Q: What does PBEsol + Boltzmann transport give for D022 Al3Hf(112) with one adsorbed Cl atom per cell (surface unit cell of area 116 Å²) (remark: the same calculation in r2SCAN missed its lab check on pure metals)?
A: The fraction of drift momentum lost in surface scattering, 1 - p (0 if specular) is 0.850, the (ρ_film − ρ0)·t/2 for a thick film with two identical surfaces, averaged over current directions is 22.48 μΩ cm nm, the (ρ_film − ρ0)·t/2 for a thick film with two identical surfaces, j ∥ [11-1] is 27.58 μΩ cm nm, the (ρ_film − ρ0)·t/2 for a thick film with two identical surfaces, j ∥ [1-10] is 17.38 μΩ cm nm, the diffuse scattering cross-section per defect, σ_diff is 16.0 Å² and the ρt (defective) − ρt (clean), scaled to an areal defect density of 1 nm⁻² is 4.22 μΩ cm nm.

Task: estimate the r²SCAN+rVV10 result for the removal of one surface atom as CuBr(g) on initially bare Cu(110), after adsorbing 2.8 Br per nm² (0.72 nm² cell) (remark: not checked against measurements; an upper bound).
Answer: lowest removal energy found among the sites, with any ligands supplied by the surface 4.46 eV

Task: estimate the PBEsol on HSE06 geometries result for the Ge–C complex (Ge_{Si}–C_{i}) in diamond cubic Si [Fd-3m] (charge +1, spin 1/2, about Cs symmetry, nucleus: Si with 4 Si at 2.34 to 2.36 Å, 3.28 Å from the atom with the most spin, mean of 2 alike) (remark: sensitive to the k-mesh).
Answer: atomic spin population (Voronoi partitioning) 0.023 electrons

Q: What does scalar-relativistic PBE0 give for a two-atom system of uncharged Si and La in free space (lowest-energy state found, classical scattering from the repulsive branch, as a function of c.m. collision energy) (remark: not checked against measurements)?
A: The transport cross section at 100 eV is 4.55 Å², the transport cross section at 300 eV is 2.61 Å², the transport cross section at 1000 eV is 1.27 Å² and the transport cross section at 3000 eV is 0.607 Å².

Task: estimate the r²SCAN+rVV10 result for the reaction Hf(NMe2)4 → C8H23HfN4* + H* (by C-H scission; Hf(NMe2)4 = tetrakis(dimethylamido)hafnium) at a full inhibitor layer of bis(dimethylamino)dimethylsilane (bound by SiMe2(NMe2)2 → SiC6H17N2* + ½ H2; 2.0 per nm²) on Mo(110) (clean surface) (supercell area of 1.54 nm²) (remark: an unconfirmed saddle; the inhibitors move aside, over an unknown barrier).
Answer: Bader charge on the reacting C atom in the transition state 0.47 e and Bader charge on the reacting H atom in the transition state -0.34 e

Q: What does optB88-vdW//rev-vdW-DF2 give for CH2CHC adsorbed on Si-terminated ZrSi2(021) (axes c < a < b) (remark: the same calculation in rev-vdW-DF2 missed its lab check)?
A: The ΔEf [CH4(g)/H2(g) reference] is 2.82 eV.

Task: estimate the r²SCAN+rVV10 result for a surface O atom (bonded to Ga and In, and to Si of the adsorbate; 0.1 Å below the adsorbate-free surface's top heavy atom) beside intact adsorbed SiH3(NMe2) on clean amorphous InGaZnO4 surface (0.86 nm⁻² coverage) (remark: one small patch, and a learned potential made the glass; at best metastable, as a reacted form is lower).
Answer: interatomic distance between bonded O and Ga atoms 1.83 Å, interatomic distance between bonded O and In atoms 2.12 Å and oxygen–silicon bond distance to the adsorbate 1.80 Å

Task: estimate the r²SCAN+rVV10//rev-vdW-DF2 result for CH3CHCH adsorbed on Si-terminated MnP-type RhSi(011) (axes b < a < c) (remark: the same calculation in rev-vdW-DF2 missed its lab check).
Answer: ΔEf [CH4(g)/H2(g) reference] 2.62 eV

Task: estimate the HSE06 on r²SCAN geometries result for a Ga atom (bonded to 4 O; 2.35 Å from the defect) at interstitial H (charge +1; as a hydroxyl; nearest metals Ga at 2.3 Å, Ga at 2.3 Å, Zn at 2.7 Å, In at 2.8 Å and Zn at 3.0 Å) in a-InGaZnO (In:Ga:Zn = 2:1:2) (remark: such values missed their lab check; a learned potential made the glass; the sign means little, as η is near 1).
Answer: C_Q (e²qQ/h) of ⁷¹Ga -15.4 MHz

Task: estimate the r²SCAN+rVV10 result for aniline adsorbed on bare NiAl(110) (0.92 nm² cell).
Answer: adsorption-induced dipole moment per cell, positive if its positive end points away from the surface 0.57 e Å, adsorption-induced change in work function, ΔW -1.12 eV, ΔE_ZPE of adsorption 0.06 eV and entropy change upon adsorption within the harmonic approximation, T = 250 °C, p = 1 bar -178 J/(mol K)

Q: What does DFT-r2SCAN give for a Ga atom (bonded to 5 O; 3.82 Å from the defect) at an O vacancy holding two H (charge 0; as two H on metals; the missing O was bonded to 3 In; nearest metals In at 2.0 Å, In at 2.2 Å, In at 2.5 Å, Zn at 2.6 Å and In at 3.6 Å) in a-InGaZnO (In:Ga:Zn = 3:1:1) (remark: such values missed their lab check; a learned potential made the glass)?
A: The C_Q (e²qQ/h) of ⁷¹Ga is 17.3 MHz and the η (EFG) is 0.23.

Q: What does optB88-vdW//r²SCAN+rVV10 give for the reaction Ru(EtCp)* + H2 → RuH(EtCp)* + H* (with that H on an atom that held the fragment) on a-Al2O3 with chemisorbed Ru(EtCp) (OH: 7.2 nm⁻², bound through O, formed from Ru(EtCp)2 + O-H* with EtCpH released) (supercell area of 1.11 nm²) (remark: not checked against measurements; one patch of a glass that a learned potential made; the adsorbed molecule has a nearly broken bond; the slab has a lower form)?
A: The barrier height measured from the adsorbed state is 0.80 eV.

Q: What does r²SCAN+rVV10 give for atomic Cl adsorbed on amorphous Si2N2O with 1.7 NH2, 3.4 OH and 3.4 NH per nm² (adsorbate density 0.85 nm^-2) (remark: not checked against measurements; one small patch, and a learned potential made the glass; the surface is metastable, as it has a lower form)?
A: The energy of adsorption, negative when adsorption is favorable is -1.32 eV and the adsorption energy with respect to 1/2 Cl2(g) is -0.01 eV.

Task: estimate the rev-vdW-DF2 result for CHC/TaSi2(10-12) adlayer system with Si termination (A = 1.53 nm²) (remark: not checked against measurements; the surface itself rearranges).
Answer: average formation energy per adsorbed species at 6.5 per square nanometre, relative to CH4 and H2 in the gas phase 2.82 eV, average formation energy per adsorbed species at 9.2 per square nanometre, relative to CH4 and H2 in the gas phase 3.08 eV and average formation energy per adsorbed species at 11.8 per square nanometre, relative to CH4 and H2 in the gas phase 3.42 eV

Task: estimate the DFT-r2SCAN result for P at the coincidence heterointerface of Cu(111) on Si-terminated 3C-SiC(111) (0.72 nm² of interface per solute atom, surface cell ratio 13:9, relative rotation 13.9°, residual SiC strain -1.4% / -1.4%) (remark: this method missed its lab check; an idealized interface, with no sites tried inside the SiC; the conductor would break within itself first).
Answer: solute-induced change in the work of separation per solute atom in the Rice-Wang model, solute on the Cu side after fracture (negative = embrittling) -0.06 eV and change in ideal work of separation per area, solute remaining on the Cu surface -0.01 J/m2

Q: What does RPBE//r²SCAN+rVV10 give for the reaction O(surface) + 2 HF(g) → 2 F(surface) + H2O(g) on reconstruction of the F-bearing fluorinated (-111) facet of m-HfO2, with 0.8 O removed per nm² and 2 F put in place of each (cell area 1.31 nm²) (remark: not checked against measurements; a rebuilt layer, which a real surface needn't reach)?
A: The integral reaction energy at this coverage, averaged from zero coverage is -1.08 eV.

Q: What does ωB97M-V//ωB97X-D3(BJ) give for the gas-phase dissociation Sn(acac)2⁻ → Sn(acac)⁻ + acac (acac: acetylacetonato) (remark: not checked against measurements; a ground state's spin is unsure)?
A: The fragmentation energy at 0 K is 3.55 eV.

Q: What does scalar-relativistic r²SCAN give for an isolated pair of neutral Hf and Pt atoms (lowest electronic state found, head-on collision, by centre-of-mass energy) (remark: not checked against measurements)?
A: The r_min at 300 eV is 0.987 Å, the r_min at 1000 eV is 0.763 Å and the r_min at 3000 eV is 0.580 Å.

Q: What does r²SCAN ΔSCF on r²SCAN+rVV10 geometries give for a surface Rh atom (bonded to 9 Rh, and to C and Si of the adsorbate; 0.2 Å above the adsorbate-free surface's top heavy atom; one of 2 alike) beside reacted SiMe3(NHSiMe3) (split into C4H13NSi2 (on Rh) and 2 × CH3 (on Rh)) on bare Rh(111) slab (1.01 nm⁻² coverage) (remark: its lab check passed, but had no case like this; other products may be lower)?
A: The binding energy Eb of the rhodium 3d5/2 level with respect to the Fermi energy after calibration to one experimental line is 307.35 eV, the Rh 3d5/2 core-level shift with respect to the substrate line is 0.13 eV, the Rh 3d5/2 initial-state shift vs. the substrate line is -0.23 eV and the screening component of the substrate-referenced rhodium 3d5/2 binding-energy shift is 0.36 eV.

Task: estimate the transition-state theory on rev-vdW-DF2//r²SCAN+rVV10 result for the reaction N-H* + Ru(cymene)(chd) → N-Ru(cymene)(chd·H)* (Ru(cymene)(chd) = (1,3-cyclohexadiene)(p-cymene)ruthenium) at a full inhibitor layer of acetic acid (bound by AcOH + NH2* → C2H3O2* + NH3; 4.3 per nm²), less one molecule per cell, on amorphous Si3N4 with 4.3 NH2 and 4.3 NH per nm² (1.16 nm² cell, gas at 10 Pa) (remark: not checked against measurements; a spectator ligand has slipped on or left its metal; an unconfirmed saddle; its edge-sharing tetrahedra may be unusually reactive; one patch of a glass that a learned potential made; the product can fall back, so it assumes a further step that takes 1 s; the slab has a lower form; with estimated vibrations).
Answer: log10 of the site-normalised net rate (s⁻¹) at 150 °C, parallel reactions not considered -21.6, log10 of the site-normalised net rate (s⁻¹) at 250 °C, parallel reactions not considered -20.3 and log10 of the site-normalised net rate (s⁻¹) at 350 °C, parallel reactions not considered -19.4

Q: What does BEEF-vdW on rescaled rev-vdW-DF2 geometries give for B in place of one Si atom in the top plane of the Ru/Si-terminated CsCl-type RuSi(110) surface (remark: the same calculation in rev-vdW-DF2 missed its lab check on pure metals)?
A: The ΔE for host + BH3(g) → host with B in place of one Si + 3/2 H2(g) + Si(s) is 1.21 eV and the segregation energy relative to the equivalent site 4.2 Å below the surface (negative if this site is favored) is 0.40 eV.

Task: estimate the RPBE//rev-vdW-DF2 result for formation of cyclo[CCCH(O)CHCH]* and H* from cyclo[CCHCH(O)CHCH]* on the Ir(211) facet (remark: not checked against measurements).
Answer: ΔE of reaction with adsorbates at infinite separation 0.02 eV

Task: estimate the ωB97M-V//r²SCAN+rVV10 result for the reaction C4H12NOSi* + H* → C4H13NOSi at a full inhibitor layer of bis(dimethylamino)dimethylsilane (bound by SiMe2(NMe2)2 + H* → SiC4H12N* + C2H7N; 2.1 per nm²) on amorphous SiO2 with 4.1×10¹⁴ OH/cm² (supercell area of 1.45 nm²) (remark: r2SCAN+rVV10 missed its lab check on layers' densities and losses; one patch of a glass that a learned potential made; the adsorbed product is no minimum; the slab has a lower form).
Answer: reaction energy before product desorption 1.87 eV and product desorption energy 0.71 eV

Q: What does LAK + Landauer transport give for the Pt-rich antiphase boundary on (1 1 1) with displacement vector 1/2[1 0 0] in fluorite PtAl2 (remark: the same calculation in r2SCAN missed its lab check on pure metals' clean boundaries)?
A: The specific resistance is 0.862 fΩ m², the ⟨R⟩, average electron reflection probability is 44.4 % and the conductance per area from the Landauer formula is 0.5149 ×10¹⁵ S/m².

Q: What does PBEsol ΔSCF on r²SCAN+rVV10 geometries give for a surface Ta atom (bonded to 5 N, and to Cl of the adsorbate; 0.6 Å below the adsorbate-free surface's top heavy atom; one of 2 alike) beside reacted SiH2Cl2 (split into ClH2Si (on Ta) and Cl (on Ta)) on clean, distorted cubic TaN(100) surface (0.65 nm⁻² coverage) (remark: its lab check passed, but had no case like this; the thin slab distorts; the surface is metastable, as it has a lower form; the slab is probably too thin, so it may be 0.4 eV off; other products may be lower)?
A: The Ta 4f7/2 core-level shift with respect to the substrate line is -0.11 eV.

Q: What does DFT-r2SCAN give for InP (F-43m) with Si replacing 3.12% of the P atoms (6.1×10²⁰ cm⁻³) (periodic doping, neutral charge state, lattice vectors held at pristine r2SCAN+rVV10 values, SOC off) (remark: not checked against measurements)?
A: The number of mobile holes per impurity atom is 1.

Q: What does scalar-relativistic r²SCAN give for a two-atom system of uncharged Se and In in free space (unrestricted formalism, lowest electronic state obtained)?
A: The ⟨S^2⟩ at 1.4 Å separation is 0.75, the ⟨S^2⟩ at 1.5 Å separation is 0.75, the ⟨S^2⟩ at 1.6 Å separation is 0.75, the ⟨S^2⟩ at 1.8 Å separation is 0.76, the ⟨S^2⟩ at 2 Å separation is 0.76 and the ⟨S^2⟩ at 2.2 Å separation is 0.76.

Task: estimate the DFT-r2SCAN result for SnP3 [R-3m] (geometry optimized at the r²SCAN level).
Answer: areal ballistic conductance for transport normal to the (0001) plane 0.337 ×10¹⁵ S/m², areal ballistic conductance for transport normal to the (10-10) plane 0.238 ×10¹⁵ S/m², areal ballistic conductance for transport normal to the (11-20) plane 0.244 ×10¹⁵ S/m² and areal ballistic conductance for transport normal to the (10-11) plane 0.262 ×10¹⁵ S/m²

Task: estimate the DFT (LDA) result for monoclinic Hf0.5Zr0.5O2 (P21/c) alloyed with Si at 6.25% of the metal sites (epitaxially strained to the (001) plane of the polar phase at 0% biaxial strain, in its own lowest-energy orientation, single Hf15Zr15Si2O64 SQS) (remark: not checked against measurements).
Answer: tr(ε^S)/3 (static, relative) 17.8, static permittivity normal to the film at fixed strain, with its long axis in the film's plane and its twofold axis in the film's plane 20.7, one third of the trace of the optical dielectric tensor 5.04, lowest principal static κ at fixed strain 15.4, intermediate principal component of the static permittivity tensor (clamped) 17.4 and largest principal static relative permittivity ε^S 20.7

Q: What does ωB97M-V/SMD//B3LYP-D4 give for the aqueous cleavage of the Si-O bond of SiF2-O in the ring SiF2O(SiH2O)4 (a cluster model of SiO2) by water (3 further explicit waters, in pure water, associative path) (remark: this method missed its lab check)?
A: The Gibbs energy change ΔG for forming the prereaction complex from the separated reactants at 25 °C is 19.2 kJ mol⁻¹, the G_rel of the 1st TS (forming Si–O bond, 25 °C, zero at separated reactants) is 36.9 kJ mol⁻¹, the Gibbs free energy at 25 °C of adduct intermediate Int1 referenced to the infinitely separated reactants is 18.7 kJ mol⁻¹, the Gibbs energy ΔG of the 2nd intermediate (addition complex) relative to the infinitely separated reactants at 25 °C is 32.9 kJ mol⁻¹, the Gibbs energy ΔG at 25 °C of the third intermediate (an adduct) referenced to infinitely separated reactants is 41.0 kJ mol⁻¹ and the ΔG of the product complex vs. separated reactants (25 °C) is 26.1 kJ mol⁻¹.

Task: estimate the RPBE on rescaled PBEsol geometries result for a free-standing 0.42 nm thick (110) film of Pt [Fm-3m] (3 atomic layers).
Answer: Fermi-level DOS per atom 1.55 states/(eV atom)

Q: What does DD-PBE0 on HSE06 geometries give for a carbon–silicon divacancy (VC–VSi) in 4H-SiC (4H polytype, charge 0, spin 1, on the hexagonal site of Si and the quasi-cubic site of C, about Cs symmetry, nucleus: Si with 4 C at 1.83 to 1.90 Å, 1.83 Å from the atom with the most spin) (remark: the ground state is unsure)?
A: The atomic spin population (Voronoi partitioning) is 0.017 electrons.